Computed values

Sr2GeN2 (Cmce) by r2SCAN+rVV10 → shear modulus 40 GPa, Young's modulus 100 GPa
SrAg₈Al₄ (No. 139) by DFT (r2SCAN) → shear modulus 32 GPa, Young's modulus 86 GPa
Ca₃SbN (No. 194) by r2SCAN+rVV10 → shear modulus 45 GPa, Young's modulus 106 GPa
harmunite (CaFe₂O₄) by r2SCAN+U → shear modulus 96 GPa, Young's modulus 245 GPa
Lu3Sb2Se (P-3m1) by DFT (r2SCAN) → shear modulus 46 GPa, Young's modulus 114 GPa
HfTi₂Al₅ (No. 139) by DFT (r2SCAN) → shear modulus 86 GPa, Young's modulus 207 GPa
betaI-Li₂CoSiO₄ by r2SCAN+U → shear modulus 47 GPa, Young's modulus 122 GPa
YHfNi (P4/nmm) by r2SCAN+rVV10 → shear modulus 37 GPa, Young's modulus 98 GPa
Sr₂GeO₄ (No. 164) by DFT (r2SCAN) → shear modulus 34 GPa, Young's modulus 88 GPa
NiAs₂O₆ (No. 162) by r2SCAN+U → shear modulus 96 GPa, Young's modulus 244 GPa
ScSeS (C2/m) by r2SCAN+rVV10 → shear modulus 36 GPa, Young's modulus 92 GPa
Ni₄Pt₇ (No. 2) by DFT (r2SCAN) → shear modulus 85 GPa, Young's modulus 227 GPa